Computed values

The step edge parallel to [-12-10] (vicinal tilt toward (0001)) between (10-11) terraces of elemental ruthenium (Ru) [P63/mmc] (monolayer-high step on the unreconstructed (20-23) vicinal surface, 10.8 Å wide terraces with closely spaced top two planes, edge termination second lowest in PBEsol energy, with 7-fold coordinated Ru as its least coordinated atom) was studied in GGA-PBEsol, where its reduction in step energy per period due to relaxation equals 71 meV, its number of missing neighbors within 3.15 Å per step period, in excess of those of the terraces equals 1.38, its unit cell length along the step edge equals 2.69 Å and its height difference between adjacent terraces equals 2.04 Å.